| Compound | Space group | Functional | RI at 589 nm (polarization ⊥ c) | n_c(589 nm) |
|---|---|---|---|---|
| barium chlorovanadate (Ba₅V₃O₁₂Cl) | P6₃/m | r²SCAN shifted to the HSE06 gap | 1.91 | 1.92 |